When the B11 AuTi (111) surface in P4/nmm is calculated with DFT-r2SCAN, the surface energy is 1.73 J/m².
We ran r²SCAN+rVV10 on the orthorhombic AsSmTe (101) surface in Pnma and found that its surface energy is 0.88 J/m².
When the tetragonal Mo7Zr (103) surface in P4/mmm is calculated with DFT-r2SCAN, the surface energy is 3.06 J/m².
When the (10-10) surface of LuCo3Be2 in P6/mmm is calculated with DFT-r2SCAN, the surface energy is 2.25 J/m².
We ran r²SCAN+rVV10 on the (101) surface of Sr2ZnGe2O7 in P-421m and found that its surface energy is 1.04 J/m².
We ran DFT-r2SCAN on the orthorhombic GeLiO4Rh (101) surface in Imma and found that its surface energy is 1.27 J/m².
When the hexagonal AuLi4Mg (11-20) surface in P6/mmm is calculated with DFT-r2SCAN, the surface energy is 0.69 J/m².
When the monoclinic Li3O4Ru (10-1) surface in P2/c is calculated with DFT-r2SCAN, the surface energy is 1.03 J/m².